Computed values

## thermal ALD Ru on Ru(0001), pulse sequence [RuCl₂(CO)₃]2 → O₂ → H₂, doses: 10 Pa for 2 s then 100 Pa for 10 s then 100 Pa for 10 s, with 5 s purges
a mean-field microkinetic model on rev-vdW-DF2 (worse than guessing on published processes) results
remark: this model missed its lab check; the model has no sink for the precursor's carbon, so any that stays limits growth; no sign that the precursor is stable; rests on which adsorbates are assumed to crowd each other; the film may be impure; by-products leave only because the model's crowding weakens their binding
highest temperature of the ALD window (scanned from 50 to 400 °C): 325 °C

## free pair of neutral boron and sodium atoms, lowest state found, φ defined by V(r) = (Z_1Z_2e²/4πε_0r)φ(r)
scalar-relativistic r²SCAN results
remark: not checked against measurements
screening function (2 Å apart): -0.00104
screening function (2.2 Å apart): -0.00254

## the gas-phase dissociation Ru(EtCp)Me(CO)2⁺ → Ru(EtCp)Me(CO) + CO⁺
ωB97M-V//ωB97X-D3(BJ) results
remark: not checked against measurements
dissociation energy at 0 K: 8.59 eV

## gaseous SnS2, name: tin disulfide
binary-encounter-Bethe (BEB) theory on Hartree-Fock orbitals with an ωB97M-V threshold results
remark: not checked against measurements
electron-impact ionization rate coefficient (Maxwellian electrons, kT = 2 eV): 5.5e-16 m³/s
electron-impact ionization rate coefficient (Maxwellian electrons, kT = 3 eV): 4.1e-15 m³/s
electron-impact ionization rate coefficient (Maxwellian electrons, kT = 5 eV): 2.3e-14 m³/s
electron-impact ionization rate coefficient (Maxwellian electrons, kT = 10 eV): 1e-13 m³/s

## one Cl solute atom at a top-plane substitutional site of the Mo(321) stepped surface, Cl does not stay on-site when relaxed
rev-vdW-DF2 results
height of Cl above the clean surface's top atoms: 1.20 Å
displacement of Cl from the lattice site: 1.96 Å
distance from Cl to the nearest Mo: 2.48 Å
Bader charge of Cl: -0.64 e
largest displacement of a host atom: 0.18 Å

## absorbed moisture (a single H2O, molecular or as two -OH groups) in InGaZnO₄ quenched to the amorphous state at 270 K/ps, at a site beside a void where it rests at charge 0 as two hydroxyls, with O bonded to Zn at 2.00 Å, Zn at 2.06 Å, Ga at 2.11 Å, and O bonded to Zn at 2.06 Å, In at 2.11 Å
DFT-r2SCAN results
remark: a learned potential made the glass; not checked against measurements, and a related check on crystals missed; one site in one model
energy as two hydroxyls less that as the whole molecule: -0.12 eV

## SiO₂ on Si₀.₇₅Ge₀.₂₅(001) pseudomorphic to Si, Si atom (bonded to 3 O at 1.62 to 1.65 Å and 1 Si at 2.51 Å; 1.3 Å from the defect's centre; 5.3 Å into the amorphous SiO2 from the interface) at an O vacancy (charge 0; 4.5 Å into the amorphous SiO2 from the interface) in a stack
DFT-HSE06 results
remark: one small model of the interface; the alloy is an ordered stand-in
intrinsic-atomic-orbital (IAO) charge of Si (ground state): 1.42 e

## amorphous indium gallium zinc oxide with an atomic ratio of In:Ga:Zn = 3:1:2, In atom (neighbours O at 2.10, 2.16, 2.16 and 2.24 Å; nearest metal Zn at 3.01 Å; 2.1 Å from the defect) with the most spin in its sphere at an O vacancy (charge +1; the missing O was bonded to 3 In and 1 Zn; nearest metals Zn at 1.7 Å, In at 2.1 Å, In at 2.4 Å, In at 2.7 Å and In at 3.4 Å)
DFT-r2SCAN results
remark: a learned potential made the glass; it may ionize in a larger cell; this form is never the stable one in HSE06
net s spin on the atom (in its PAW sphere): 0.101 electrons
net p spin on the atom (in its PAW sphere): 0.062 electrons
net d spin on the atom (in its PAW sphere): 0.005 electrons